[r²SCAN on HSE06 geometries] wurtzite AlN in P63mc, Zr on Al's site next to interstitial H, charge -1, spin 1/2, about Cs symmetry, nucleus: Al with 4 N at 1.83 to 1.91 Å, 5.31 Å from the atom with the most spin (remark: the isotropic part lacks core polarization): isotropic hyperfine parameter a for ²⁷Al = 22.7 MHz, b(²⁷Al) = (A∥ − A_iso)/2 = 1.02 MHz